* amorphous Ge21As20S59: r2SCAN+rVV10 (remark: a learned potential made the glass; its conductivities tend to be high) Cahill-Pohl lower limit to the thermal conductivity at 300 K 0.33 W m⁻¹ K⁻¹, Cahill-Pohl lower limit to the thermal conductivity at high T 0.34 W m⁻¹ K⁻¹, longitudinal acoustic (LA) sound velocity vLA 2.61 km/s, S-wave velocity 1.42 km/s
* Si0.66Ca0.34O1.66 glass: r2SCAN+rVV10 (remark: a learned potential made the glass) Cahill-Pohl lower limit to the thermal conductivity at 300 K 1.0 W m⁻¹ K⁻¹, Cahill-Pohl lower limit to the thermal conductivity at high T 1.2 W m⁻¹ K⁻¹, longitudinal acoustic (LA) sound velocity vLA 5.54 km/s, S-wave velocity 3.21 km/s
* La0.51Ti0.49O1.75 glass: r2SCAN+rVV10 (remark: a learned potential made the glass) Cahill-Pohl lower limit to the thermal conductivity at 300 K 0.88 W m⁻¹ K⁻¹, Cahill-Pohl lower limit to the thermal conductivity at high T 0.99 W m⁻¹ K⁻¹, longitudinal acoustic (LA) sound velocity vLA 5.15 km/s, S-wave velocity 2.58 km/s
* silicon aluminum oxynitride glass (Al/(Si+Al) = 0.32, N/(N+O) = 0.68): r2SCAN+rVV10 (remark: a learned potential made the glass) Cahill-Pohl lower limit to the thermal conductivity at 300 K 1.5 W m⁻¹ K⁻¹, Cahill-Pohl lower limit to the thermal conductivity at high T 2.1 W m⁻¹ K⁻¹, longitudinal acoustic (LA) sound velocity vLA 9.07 km/s, S-wave velocity 5.17 km/s